Calculated properties

the study of doping limits (r2SCAN+rVV10, against HSE06's band edges) gives BiSbSeS2 (Pnma) a p-type doping limit above the VBM of 0.46 eV and an n-type pinning energy below the CBM of 0.16 eV.
r2SCAN+U predicts that WSi2O6 (C2/c, No. 15) has an enthalpy of formation of -2.7 eV atom⁻¹.
r2SCAN+rVV10 predicts that Mg4PoSe3 (Pmn2_1, No. 31) has a mass density of 3.98 g/cm3, a formation energy with respect to competing phases of 29 meV atom⁻¹ and a cohesive energy Ec of 3.49 eV atom⁻¹.
HSE gives SrGd7Sc8HO15 (Cm, No. 8) a theoretical energy band gap of 0.8 eV.
r2SCANh predicts that In15Mo8SbO48 (Cmm2) has a theoretical energy band gap of 0.6 eV.
r2SCAN+rVV10 predicts that beryllium difluoride (BeF2) (Cm, No. 8) has a net magnetic moment μ of 0.0 μB per atom.
HSE predicts that SrAlTaO5 (C2/c, No. 15) has a mean atomic volume of 13 A^3/atom.
r2SCAN+rVV10 gives TaWN (P4/nmm, No. 129) a modulus of rigidity of 197 GPa and an E of 496 GPa.
r²SCAN gives La5YO8(NO3)2 (Cmmm, No. 65) a mean atomic volume of 16 A^3/atom.
r²SCAN gives ScNiAl2 (Cmcm) a mass density of 4.15 g/cm3, a formation energy with respect to competing phases of -51 meV atom⁻¹, a cohesive energy Ec of 4.65 eV atom⁻¹ and a density of states at the Fermi energy of 0.40 per eV per atom.
r²SCAN gives Sc3ZrN (R-3m, No. 166) a mass density of 4.17 g/cm3, a formation energy with respect to competing phases of 24 meV atom⁻¹, a cohesive energy Ec of 5.37 eV atom⁻¹ and a density of states at the Fermi energy of 0.54 per eV per atom.
r2SCAN+U predicts that LiFeSiO4 (R3, No. 146) has a maximum atomic magnetic moment μ_max of 3.84 μB, a saturation magnetization of 0.00 T and an E(lowest non-FM order) − E(FM) of -7 meV per magnetic atom.
r²SCAN gives the (001) surface of Mo3Au2Si6 (I4/mmm, No. 139) a surface energy γ of 1.2 J/m².
r2SCAN+rVV10 predicts that Ge2SeS3 (P42/nmc) has an exfoliation energy per unit area of 15.2 meV/Å².
r²SCAN predicts that the (20-1) surface of ScTiNiSi2 (C2/m, No. 12) (NSP calculation) has a surface energy γ of 1.6 J/m².
r²SCAN predicts that thulium hafnate (Tm2Hf2O7) (Ama2, No. 40) (remark: 4f levels left out) has a theoretical smallest valence-to-conduction band separation at the same k-point of 4.32 eV.
r²SCAN gives Be6BCl3F12 (R-3m) a self-trapped hole (STH) binding energy of 0.59 eV and a single-particle level of the hole polaron measured from the VBM of 1.66 eV.
a search for surface states (r2SCAN+rVV10) predicts that CuAlSi2P4 (I-4) (remark: may differ on a face or cut of like energy) has a theoretical total extent of surface states into the band gap of 0.91 eV, a theoretical intrusion of filled surface bands into the bulk gap of 0.26 eV and a theoretical energy depth to which empty surface states extend into the bandgap of 0.65 eV.
r²SCAN gives Sm2Ta2O7Cl2 (C2/m, No. 12) a single-particle level of the hole polaron measured from the VBM of 1.87 eV and a self-trapped hole (STH) binding energy of 0.57 eV.
r²SCAN predicts that La4In2O4Te3 (I4/mmm, No. 139) has a mean atomic volume of 25 A^3/atom.
r²SCAN gives Ni2Pd (P2/m, No. 10) a net magnetic moment μ of 0.7 μB per atom.
r²SCAN gives Ni2Cu4C (P-3m1, No. 164) a mass density of 8.65 g/cm3, a formation energy with respect to competing phases of 104 meV atom⁻¹, a cohesive energy Ec of 4.54 eV atom⁻¹ and a density of states at the Fermi energy of 0.58 per eV per atom.
r²SCAN predicts that Mg2GaO2(BO3) (Pbam, No. 55) has an enthalpy of formation of -2.7 eV atom⁻¹.
r²SCAN gives Sc4ZrN5 (I4/m) a B0 of 225 GPa.